a single Cr adatom at a close-packed step of Ni(100) by RPBE → nearest-neighbor Ni distance at the step foot 2.49 angstrom, Bader charge at the foot of the step 0.61 e, size of the Hirshfeld local spin moment at the step foot 3.87 Bohr magnetons